According to PW91, B2 NbRu in Pm-3m has a density of states within about 0.2 eV of the Fermi energy of 1.537 states/eV per atom and a mean magnitude of the group velocity on the Fermi surface of 3.439 10⁵ m/s.
According to HSEsol, an isolated sheet of ZrSe2 has an E_vac − E_CBM of 5.0 eV.